{"formula": "beta-trisilicon tetranitride", "sg": "P6₃/m, No. 176", "case": "-1.5% uniaxial strain parallel to [0001]", "xc": "PBE+D3", "remark": "doubtful", "electron band mass [m_e]": 0.68, "experiment": "Si3N4 (amorphous): electron mass = 0.5 m_e (film, approximate value)"}
{"formula": "Ge₄SSe₃", "sg": "Pm, No. 6", "case": "(001) biaxial strain, ε = +1.2%", "xc": "rev-vdW-DF2", "electron band mass [m_e]": 0.26}
{"formula": "AlInCdSe₄", "case": "isolated sheet", "xc": "DFT-PBE", "electron band mass [m_e]": 0.15}
{"formula": "ScInNAs", "sg": "P3m1, No. 156", "xc": "SCAN", "remark": "doubtful", "electron band mass [m_e]": 0.82}